Formula; Space group; Functional; Result
LaRh2Si2N; I4/mmm; HSE06 hybrid DFT; "C33 362.7 GPa; C44 76.09 GPa; Poisson's ratio (Voigt–Reuss–Hill average) 0.300; longitudinal sound speed in the polycrystalline material 6.345 km s⁻¹; polycrystalline transverse sound velocity 3.390 km s⁻¹; Debye temperature from elastic constants 450.6 K"
YNiGe; P4/nmm; DFT (PBEsol); "C33 157.9 GPa; C44 45.52 GPa; directionally averaged bare plasma frequency 3.273 eV; ħω_p,ab 3.476 eV; directionally averaged resistivity–mean free path product 13.47 10⁻¹⁶ Ω m²; ab-plane ρ × λ 11.56 10⁻¹⁶ Ω m²"